First-principles data

r2SCAN ΔSCF on r2SCAN+rVV10 geometries run on α-cristobalite SiO2(101) with 4.9 Q³ silanols/nm², Mn atom (in HMnS; bonded to S, and to 2 O of the surface) of the adsorbed product of the step O-Mn(EtCp)* + H2S → O-Mn(SH)* + EtCpH (earlier: Mn(EtCp)2 binds at O-H and loses EtCp as EtCpH), adsorbed at an areal density of 0.61/nm² (remark: not checked against measurements; the product may have lower forms; about the mean of a spin-split line; less sure for a transition metal in a compound) finished: initial-state part of the Mn 2p3/2 shift (relative to Mn bonded to 8 C in gaseous Mn(MeCp)(CO)3) = -0.61 eV